DFT-PBEsol gives SrZrO3 (space group Pm-3m) (on the lattice of SrTiO3) (remark: without LO-TO splitting) a highest optical phonon frequency at Γ of 836 cm⁻¹.